formula; case; functional; remark; log10 of the net rate per site in s⁻¹, ignoring competing reactions (150 °C); log10 of the net rate per site in s⁻¹, ignoring competing reactions (250 °C); log10 of the net rate per site in s⁻¹, ignoring competing reactions (350 °C)
amorphous SiO2 with 4.1 OH per nm²; "reaction O-[C5H15N2Si]* + Ru(EtCp)2 → O-Ru(EtCp)* + [C5H15N2Si]EtCp (Ru(EtCp)2 = bis(ethylcyclopentadienyl)ruthenium) at a full inhibitor layer of tris(dimethylamino)(methyl)silane (bound by SiMe(NMe2)3 + H* → SiC5H15N2* + C2H7N; 1.4 per nm²), less one molecule per cell,, 1.45 nm² cell, gas at 10 Pa"; transition-state theory on r2SCAN+rVV10; "not checked against measurements; from a constrained structure, not a true saddle; one patch of a glass that a learned potential made; the final products' energy is unknown; the slab has a lower form; with estimated vibrations"; -50.2; -40.9; -34.6